Simulation summary

Calculations on the HgMgSe (Hg fraction 0.375)/CdS interface, coherently strained to (001)-oriented InP with HSE06+SOC yield a CBM of CdS relative to Hg0.375Mg0.625Se of -0.0619 eV, a VBM of Hg0.375Mg0.625Se relative to CdS of 0.462 eV, a calculated band gap of Hg0.375Mg0.625Se of 1.69 eV and a calculated band gap of CdS of 2.09 eV. With r²SCAN+rVV10, we obtain for Pt(111) on AlN(11-20) a minimum distance across the interface d_min of 2.13 Å and an interface dipole of 1.23 eV. With r²SCAN+rVV10, we obtain for Ba2ZrS4(001) on ferroelectric orthorhombic HfO2(100) a work of separation of 1.02 J/m², a minimum distance across the interface d_min of 2.63 Å and an interface dipole of -1.60 eV. Calculations on Ia-3 Mg3P2(110) on Fm-3m HfO2(110) with r²SCAN+rVV10 with HSE06 band edges yield a VBM of Mg3P2 relative to HfO2 of 2.56 eV and a CBM of Mg3P2 relative to HfO2 of -0.641 eV. Calculations on Fm-3m BaF2(110) on F-43m GaSb(110) with r²SCAN+rVV10 with HSE06 band edges yield a VBM of BaF2 relative to GaSb of -6.36 eV and a CBM of BaF2 relative to GaSb of 1.86 eV. Calculations on R-3m CuRhO2(01-12) on R-3m CuAlO2(01-12) with r²SCAN+rVV10 yield a work of separation of 1.71 J/m², a minimum distance across the interface d_min of 1.88 Å and an interface dipole of 0.478 eV. Calculations on BeMg on amorphous HfO2 with r²SCAN (remark: a learned potential made the glass; this method failed a lab check: effective work function on HfO₂) yield an effective work function of the metal on the dielectric of 3.25 eV. Calculations on PtSn2(110) on cubic GaN(110) with r²SCAN+rVV10 (remark: this method failed a lab check: work of separation) yield a work of separation of 1.43 J/m². Calculations on MgSc2O4 (Pnma, #62) with r²SCAN yield a r2SCAN work of adhesion to Ag(111) of 0.44 J/m². With r²SCAN+rVV10, we obtain for CoGa(110) on LuTaO4(010) a minimum distance across the interface d_min of 2.16 Å and an interface dipole of 0.656 eV. Calculations on the Bi2Sn2O7(110)/SiGe(110) interface with r²SCAN+rVV10 with HSE06 band edges yield a VBM of Bi2Sn2O7 relative to SiGe of -2.55 eV and a CBM of Bi2Sn2O7 relative to SiGe of -0.0481 eV. With r²SCAN+rVV10, we obtain for Al(100) on cubic TaN(100) a work of separation of 1.86 J/m², a minimum distance across the interface d_min of 2.80 Å and a CPD of 1.22 eV.